According to HSE06-D3(BJ)//r²SCAN+rVV10 with a CCSD(T) cluster correction, the reaction Cl* + H* → HCl(g) (recombinative desorption) at two neighbouring rebonded atoms at a step's foot (Si-Cl and Si-H) on otherwise Cl-saturated Si(001)(2×1) containing rebonded SB steps (4.73 nm² supercell) (remark: not checked against measurements) has a reaction energy (to the adsorbed products, before desorption) of 2.95 eV. According to ωB97M-V/SMD//B3LYP-D4, TS2 of Si-N scission by H$_{3}$PO$_{4}$(aq) (silicon nitride modeled as the cluster Si(NH$_{2}$)(OH)$_{2}$-N(SiH$_{3}$)$_{2}$) (3 further explicit waters, etchant at 1 mol/L, associative path; at this point: H transfer) has a Si-N Wiberg bond order (bond to the leaving group) of 0.53, an intrinsic atomic orbital charge on the central Si of 1.82 e and an intrinsic atomic orbital charge on the leaving N of -1.24 e. According to ωB97X-D3(BJ), the gas-phase reaction Ta((CH$_{3}$)$_{3}$CN)(N(CH$_{3}$)$_{2}$)3 + N$_{2}$H$_{4}$ → Ta((CH$_{3}$)$_{3}$CNH)(N(CH$_{3}$)$_{2}$)3(NH$_{2}$NH) has an activation entropy at 298 K and 1 bar (from separated reactants, singlet path) of -172.2 J/(mol K) and a zero-point contribution to the activation enthalpy (from separated reactants, singlet path) of -6.8 kJ/mol. At the rev-vdW-DF2//PBE0-D3(BJ) level, the gas-phase reaction HN(CH3)2 → CH3NCH2 + H2 (remark: the same calculation in ωB97M-V missed its lab check on main-group barriers) shows an activation enthalpy at 298 K (one step) of 382.1 kJ/mol. According to PBE0-D3(BJ), the gas-phase reaction SiCp(OMe)3 → SiCp(OMe)2 + OMe (remark: not checked against measurements) has a bond dissociation enthalpy at 298 K of 476.0 kJ/mol and a reaction entropy at 298 K and 1 bar of 181 J/(mol K). According to r2SCAN, a Si dangling bond (backed by two Ge and one Si) with Al in place of the Si near the interface of HfO2/SiO2 on Si0.75Ge0.25(001) strained to Si (depth 0.6 Å in Si$_{0.75}$Ge$_{0.25}$, interface 4 = lower (001) Si$_{0.75}$Ge$_{0.25}$ face meeting SiO$_{2}$) (remark: one site in one model; one charge is only metastable; the same calculation in HSE06 missed its lab check) has a transition level above valence band of Si0.75Ge0.25 (0/-1) of 0.75 eV. At the rev-vdW-DF2 level, C at a subsurface interstitial site of the Ni/Si-terminated NiSi(111) surface (axes b < a < c, 1.3 C atoms/nm², most stable site 2.15 to 4.3 Å deep) (remark: this method missed its lab check on pure metals) shows an absorption energy (C taken from gaseous CH4 minus 2 H2, negative if exothermic) of 3.26 eV and an energy relative to C on the surface of 1.29 eV. According to HSE06, Ir on Zr's site in monoclinic ZrO2 (space group P21/c) (with the pure elements as reservoirs) (remark: a hybrid suits this metal reservoir poorly; not checked against measurements) has a formation energy with Fermi level in mid gap of 10.07 eV, a most stable charge with Fermi level in mid gap of -1 e, a formation energy with Fermi level at valence band top (charge +3) of 7.16 eV, a formation energy with Fermi level at valence band top (charge +2) of 7.23 eV, a formation energy with Fermi level at valence band top (charge +1) of 8.38 eV and a formation energy with Fermi level at valence band top (charge 0) of 10.10 eV. According to LC-ωPBE-D3(BJ)/SMD//B3LYP-D4, the aqueous cleavage of the Sn-O bond of Sn(OH)3-OZn(OH)(H2O)2 (a cluster model of an oxide of In, Ga, Zn or Sn, such as IGZO or ITO) by H3PO4 (3 added explicit waters, c(etchant) = 1 mol/L, via initial addition of the new group to the metal) (remark: this method missed its lab check; the metal has fewer neighbors than in many solids, so may react far more easily than its film; the metal may hold too few waters; ωB97M-V's barriers on metals are below measured ones; forms with a further bridge, which can be much lower, were left out) has a Gibbs energy barrier at 25 °C (largest rise from the reactants or any minimum reached first, even off the path) of 57.9 kJ/mol and a log10 of the Eyring rate per bond in s⁻¹ (25 °C, 1 mol/L of etchant) of 2.6. According to ωB97M-V/SMD//B3LYP-D4 with no outer waters, [Nb(O$_{2}$)$_{3}$(H$_{2}$O)]⁻ in aqueous solution (roughly capped octahedral, singlet, ligand bound by 6 O; ligand, in any protonation state: peroxide) has a HOMO energy of -9.127 eV, a LUMO energy (may be a diffuse state) of 0.764 eV, a continuum solvation energy of -351.1 kJ/mol and a dipole moment (about the center of mass) of 11.16 D. According to PBEsol on r²SCAN geometries, Ta migration by the vacancy mechanism in Ti5Si3 (space group P63/mcm) (on Ti's site, paired with a vacancy of Ti) (remark: the same calculation in r2SCAN missed its lab check) has an activation energy of diffusion at a fixed vacancy concentration of 3.08 eV. According to HSE06 on r²SCAN geometries, an O atom (bonded to 2 Ga and 1 Zn at 1.83 to 1.93 Å) in low-density amorphous InGaZnO$_{4}$ (5.53 g/cm³) (defect-free, melt-quenched sample 3) (remark: such values missed their lab check; a learned potential made the glass) has a quadrupole coupling C_Q of ¹⁷O of 5.00 MHz. According to B2GP-PLYP-D3(BJ)//ωB97X-D3(BJ), the gas-phase dissociation ZnEt(OtBu) → Zn(OtBu) + C2H5 (remark: not checked against measurements) has a bond dissociation energy at 0 K of 2.91 eV. At the r²SCAN+rVV10 level, one CH4 molecule on free-standing monolayer h-BN with a ten-atom hole (two fused rings) whose 8 rim atoms each carry one H (saddle-point configuration for permeation, upper denotes one of the optimized defect's two different faces) shows a harmonic wavenumber of the guest with the sheet held still (7th highest mode) of 1334 cm-1, a harmonic wavenumber of the guest with the sheet held still (8th highest mode) of 1310 cm-1, a harmonic wavenumber of the guest with the sheet held still (9th highest mode) of 1307 cm-1, a harmonic wavenumber of the guest with the sheet held still (10th highest mode) of 266 cm-1, a harmonic wavenumber of the guest with the sheet held still (11th highest mode) of 246 cm-1 and a harmonic wavenumber of the guest with the sheet held still (12th highest mode) of 198 cm-1. At the transition-state theory with Eckart tunneling on CCSD(T)//ωB97X-D3(BJ) level, the gas-phase silylation reaction Al(CH$_{3}$)$_{2}$Cl + SiH$_{2}$Cl$_{2}$ → Al(SiHCl$_{2}$)(CH$_{3}$)$_{2}$ + HCl (remark: not checked against measurements) shows a log10 of the rate constant in cm³ molecule⁻¹ s⁻¹ (100 °C, high-pressure limit) of -39.2, a log10 of the rate constant in cm³ molecule⁻¹ s⁻¹ (200 °C, high-pressure limit) of -34.0, a log10 of the rate constant in cm³ molecule⁻¹ s⁻¹ (300 °C, high-pressure limit) of -30.5 and a log10 of the rate constant in cm³ molecule⁻¹ s⁻¹ (400 °C, high-pressure limit) of -28.1. According to r2SCAN, an O atom (bonded to 2 In and 2 Zn; 3.65 Å from the defect) at an O vacancy holding two H (charge +2; as one H on metal and a hydroxyl; the missing O was bonded to 2 In and 2 Ga; nearest metals Ga at 1.8 Å, Ga at 2.2 Å, In at 2.4 Å, In at 2.5 Å and Zn at 3.5 Å) in amorphous indium gallium zinc oxide with an atomic ratio of In:Ga:Zn = 4:2:3 (remark: not checked against measurements; a learned potential made the glass; without the cell's charged background, about 0.2 eV higher per unit of positive charge; with the core hole its sign may differ) has an initial-state O 1s binding-energy shift (relative to its element's mean in the defect-free film) of 0.08 eV and an initial-state O 1s binding-energy shift (relative to the same atom without the defect) of 0.04 eV.